Computed values

Formula, Symmetry, System, Functional, Remark, Result
SrW2O6, "C2/m, No. 12", -, PET-MAD-S 1.6 (machine-learned potential), -, "G_Hill 49.35 GPa; E_Hill 129.1 GPa; ν_H 0.308; polycrystalline longitudinal sound velocity 4.942 km/s; speed of sound (shear waves, polycrystal) 2.604 km/s; Debye temperature from elastic constants 359.9 K"
VFe14Ir, Cmmm, "neutral V-on-Fe antisite (site 2 of 6), 32-atom cell", r²SCAN, doubtful, mean outward displacement of first-shell atoms from the defect site 0.014 angstrom; maximum host-atom displacement 0.018 angstrom
L12 TiPt3, Pm-3m, "Mg substituting for Ti, 1 in 8", GGA-PBEsol, doubtful, substitution energy 0.12 eV
(110) PtAuAgZn surface, "P4mm, No. 99", 6.1 Å film, optB88-vdW, doubtful: it includes the strain energy of another functional's geometry, specific surface energy 1.48 J/m^2
YInSe3, "R-3, No. 148", "neutral In vacancy, 30-atom cell, from the pure elements", r²SCAN, -, energy of formation 4.94 eV
Ti5Ta, P-62m, "(10-10) surface, 4.3 Å film", HSE, -, electronic density of states near the Fermi level (within about 0.2 eV) 1.566 states/eV per atom
AlIn3P4, "Cmce, No. 64", -, PET-OMat-S (machine-learned potential), doubtful: the cell and its end members may not have kept one structure, mixing energy relative to AlP and InP in the P63/mmc structure 37.22 meV per atom
Y6CuSe3S2, C2/m, -, PET-OMat-S (machine-learned potential), -, "G_Hill 39.86 GPa; E_Hill 100.8 GPa; ν_H 0.265; polycrystalline longitudinal sound velocity 4.806 km/s; speed of sound (shear waves, polycrystal) 2.719 km/s; Debye temperature from elastic constants 316.3 K"
Mn4FeCo3Al4, I4mm, -, GGA-PBEsol, -, electronic density of states near the Fermi level (within about 0.4 eV) 0.735 states/eV per atom; spin polarization P close to the Fermi level -6.93 %; G_Hill 118.0 GPa; E_Hill 296.3 GPa; highest Γ-point phonon frequency of the simulation cell 397.0 cm^-1; maximum spin magnetic moment on a single atom 2.264 Bohr magnetons
ScPt2Zn2Ga2, R-3m, "(0001) surface, 20.7 Å film", r2SCAN+SOC, doubtful: it includes the strain energy of another functional's geometry, specific surface energy 1.32 J/m^2
LaY2In3, "P4/mmm, No. 123", "substitutional Al on the In site (14-fold site), 1 in 12", BEEF-vdW, -, electronic density of states near the Fermi level (within about 0.4 eV) 0.676 states/eV per atom
La8AsTe4S3, "R-3m, No. 166", -, r²SCAN, -, cell parameter a 8.719 angstrom; c-axis lattice parameter 22.09 angstrom
(10-10) Ca3PdAl3Ge2 surface, "P-62m, No. 189", 12.0 Å film, r²SCAN, -, electron work function 2.97 eV
Si2CGe, "Pmc2_1, No. 26", "substitutional Al on the Si site (site 1 of 4), 1 in 16", HSE, -, electronic density of states near the Fermi level (within about 0.4 eV) 0.076 states/eV per atom
Hf3Nb3Sn2, R-3, -, r²SCAN, -, ρ 10.88 g/cm³; ⟨d_NN⟩ 2.713 angstrom; cell parameter a 7.677 angstrom; c-axis lattice parameter 18.87 angstrom; average bond length from Sn to its 12 closest atoms 3.040 angstrom
Zr6RuIn, "R-3, No. 148", "neutral interstitial In, 32-atom cell, from the pure elements", optB88-vdW, doubtful: it includes the strain energy of another functional's geometry, energy of formation 1.37 eV
Sn2Se3, P-3m1, "sheet, 2 layers", rVV10, -, cleavage energy 0.47 J/m^2
Sr5Ga2Sn, "Fmmm, No. 69", -, LDA, -, electronic density of states near the Fermi level (within about 0.4 eV) 0.821 states/eV per atom
MnPd2Sn, Fm-3m, "(110) surface, 6.7 Å film", r2SCAN+rVV10, -, electron work function 4.58 eV
CoPdZn6, "P4/mmm, No. 123", "neutral Pd vacancy, 32-atom cell, from the pure elements", SevenNet-0 (machine-learned potential), -, energy of formation 1.69 eV
LaNiSb2, P4/nmm, "neutral Sb interstitial, 32-atom cell, from the pure elements", GGA-PBEsol, -, energy of formation 2.07 eV
(110) WCr3 surface, "Fm-3m, No. 225", 10.3 Å film, PET-OMat-S (machine-learned potential), -, specific surface energy 3.17 J/m^2
(11-20) AlB3N4 surface, "R3m, No. 160", 6.7 Å film, GGA-PBEsol, -, specific surface energy 1.59 J/m^2
Mn3FeAl4, "P4/mmm, No. 123", "neutral Al-on-Mn antisite (next to 8 Al and 6 Mn), 32-atom cell, from the pure elements", GGA-PBEsol, -, energy of formation 0.69 eV
Cu3SbTe4, I-42m, "neutral Cu-on-Sb antisite, 40-atom cell", r²SCAN, -, electronic density of states near the Fermi level (within about 0.4 eV) 0.445 states/eV per atom
In3Ga3P2As4, "P3m1, No. 156", "neutral In vacancy (next to 1 As and 3 P), 48-atom cell, from the pure elements", LDA, doubtful: it includes the strain energy of another functional's geometry, energy of formation 3.98 eV
yttrium hexaboride, "Pm-3m, No. 221", "substitutional Sn on the Y site, 1 in 8", GGA-PBEsol, -, substitution energy 4.43 eV
Pd5PtPb14, "I4mm, No. 107", -, GGA-PBEsol, -, electronic density of states near the Fermi level (within about 0.4 eV) 0.498 states/eV per atom
(11-20) K2CuIrH6 surface, "P-3m1, No. 164", 5.6 Å film, HSEsol, -, E_vac − E_VBM 4.19 eV
Hf4TiSSe9, -, "neutral Ti-on-Hf antisite (site 2 of 4) in a sheet, 30-atom cell", LDA, -, CBM depth below vacuum 5.48 eV
Ba2Nb5O9, "P4/mmm, No. 123", "substitutional Hf on the Nb site (4-fold site), 10% Hf", r²SCAN, -, cell parameter a 4.190 angstrom; c-axis lattice parameter 12.27 angstrom; average bond length at the dopant site (4 nearest neighbors) 2.136 angstrom; ΔV_atom/V_atom 0.688 %
(010) SrPt2SnAs surface, "P2_1/m, No. 11", 6.7 Å film, GGA-PBEsol, -, specific surface energy 0.86 J/m^2